DFT results

K3LaCe2S6 [C2/m]
functional: r2SCAN+rVV10
electron effective mass m<sub>e</sub>* at 2° from the (001) normal: 2.2 m_e
electron effective mass in a direction tilted 2 degrees from the a axis: 3.5 m_e
electron mass parallel to the b-axis: 3.6 m_e

Li<sub>2</sub>SbSe<sub>3</sub> [C2/m]
functional: r2SCAN meta-GGA
ε″ (interband, 0.5 eV): 8.8
ε″ (interband, 0.75 eV): 4.0
ε″ (interband, 1 eV): 4.1
ε″ (interband, 1.25 eV): 5.2
ε″ (interband, 1.5 eV): 4.4
ε″ (interband, 2 eV): 5.2